First-principles data

According to HSE06 hybrid DFT, Ga on Al's site next to a vacancy of Al in alpha-Al2O3 (space group R-3c) (charge -1, spin 1, about C1 symmetry, nucleus: Al with 6 O at 1.83 to 1.96 Å, 1.87 Å from the atom with the most spin) (remark: the isotropic part lacks core polarization) has an aluminum-27 A-tensor principal value closest to zero of -11.0 MHz, a ²⁷Al principal hyperfine constant Aii (middle in magnitude) of -12.6 MHz and a principal ²⁷Al hyperfine coupling of largest magnitude of -13.1 MHz.